{"compound": "LaGd3V4O16", "space_group": "C222", "system": "Mössbauer signal from 155Gd nuclei", "method": "r²SCAN", "site-averaged isomer shift δIS (rel. to SmPd3 source) [mm/s]": 0.61}
{"compound": "Gd3AsS5Cl2", "space_group": "Cc", "system": "Mössbauer signal from 155Gd nuclei", "method": "r²SCAN", "site-averaged isomer shift δIS (rel. to SmPd3 source) [mm/s]": 0.58}